r²SCAN predicts that monoclinic Al₄O₇Pb [C2/c] has an elastic shear modulus of 45 GPa and a Young's modulus E of 119 GPa.
r²SCAN+rVV10 predicts that TlAsO4 [I41/a] has an elastic shear modulus of 43 GPa and a Young's modulus E of 116 GPa.
r²SCAN's bands with HSE06's correction to the gap (with spin-orbit coupling) gives tetragonal CuLiO [I4/mmm] (temperature: 300, carriers: holes, doping: 19) a calculated band gap with SOC of 2.42 eV.
GGA-PBEsol predicts that monoclinic Bi₅Cu₄S₁₀ [C2/m] (wavelength: 555, thickness: 200) has a b* (yellowness/blueness) of -4, a chroma in the L*a*b* color space of 4, a planar-surface αs of 58 %, a daylight transmittance at a film thickness of 200 nm of 0.00 %, a width of the energy window where the principal components of Re ε differ in sign of 0.08 eV and a difference in %R between polarizations (λ = 555 nm) of 2 points.
r²SCAN gives monoclinic Li₃O₄Ru [P2/c] an E_form of -1.81 eV/atom.
DD-RSH-CAM with spin-orbit coupling gives rhombohedral AlLu₃O₆ [R-3] a calculated energy gap of 7.55 eV.
HSE06+D3 predicts that trigonal GeP₄S₇ [P-3m1] has a calculated energy gap of 0.42 eV.
r²SCAN+rVV10 predicts that Na7Cd2 [P-3m1] has a second-highest principal plasma energy divided by the highest of 1, a planar-surface αs of 16 %, a daylight transmittance at a film thickness of 10 nm of 58 %, a −ε1/ε2 at 633 nm of 2.93, an optical reflectivity at a wavelength of 633 nm of 85 % and a difference in %R between polarizations (λ = 633 nm) of 3 points.
GGA-PBEsol gives hexagonal Co₂In₉Sr [P6/mmm] an E_form of -0.16 eV/atom.
r²SCAN gives cubic OsTa₂W [Fm-3m] a magnetic moment per atom of 0.00 μB per atom.
HSE predicts that trigonal ordered Mg₀.₈Cd₀.₂Te [P3m1] has a calculated energy gap of 2.49 eV.
r²SCAN predicts that Sc2CoSi2 [C2/m] has a theoretical density of 4.24 g cm⁻³, a ΔE vs. competing phases of 2 meV/atom, an E_coh per atom of 5.24 eV/atom and a D(EF) of 0.45 per eV per atom.
rev-vdW-DF2 predicts that rhombohedral BiSb₃Te₆ [R3m] has a magnetic moment per atom of 0.00 μB per atom.
r²SCAN+rVV10 gives Sr3ThSe7 [Imm2] a bulk elastic modulus of 48 GPa.
isotropic Eliashberg theory in r²SCAN gives cubic AlBe₄Ni [F-43m] an isotropic Eliashberg Tc of 0.0 K.
r²SCAN predicts that orthorhombic B₆Cr₂Th [Immm] has a magnetic moment per atom of 0.00 μB per atom.
derived from HSE06, and from the Bethe-Salpeter equation (on r²SCAN's bands, from G0W0's gap), with any spin-orbit correction predicts that triclinic ordered In₀.₅Ga₁.₅O₃ [P-1] has a lowest bright exciton energy (incl. any SOC shift) of 4.24 eV.
r²SCAN+rVV10 gives monoclinic Cs₂Mg₃P₄Sn [Cm] a magnetic moment per atom of 0.00 μB per atom.
G0W0@r²SCAN (with r²SCAN's spin-orbit coupling added) gives rutile GeO2 [P42/mnm] a calculated spin-orbit-corrected G0W0 minimum direct gap of 4.40 eV and a calculated difference between the direct and fundamental band gaps (G0W0+SOC) of 0.00 eV.
r²SCAN gives orthorhombic BIT (Bi₄Ti₃O₁₂) [Aea2] a calculated Kane energy at the minimum direct band gap of 0.00 eV.
r²SCAN+rVV10 gives tetragonal cadmium diphosphide a theoretical density of 4.18 g cm⁻³, a ΔE vs. competing phases of -30 meV/atom and an E_coh per atom of 2.98 eV/atom. In the lab, CdP2 (α, Pna21) shows a density of 4.18 g/cm³ (single crystal, X-ray).
r²SCAN gives a (10-12)-oriented surface of hexagonal ordered Hf₀.₇₅Zr₀.₂₅N [P-6m2] an E_surf of 2.12 J/m2.
r²SCAN predicts that orthorhombic Ge₄Pd₄Zr₃ [Immm] has a theoretical density of 8.77 g cm⁻³, a ΔE vs. competing phases of 51 meV/atom, an E_coh per atom of 5.26 eV/atom and a D(EF) of 0.22 per eV per atom.
r²SCAN predicts that cubic perovskite thallium cadmium trifluoride (element: Tl) has a minimum frequency of the Γ-point optical and cell-doubling zone-boundary phonons (r2SCAN) of -78 cm^-1.